Simulation summary

Calculations on Zn2Sn2Sb3As (No. 5) with r2SCAN+rVV10 yield a volume per atom of 29.5 Å³ per atom.

With r2SCAN+rVV10, we obtain for Ge3Te2Se (No. 8) a magnetic moment per atom of 0.00 Bohr magnetons per atom.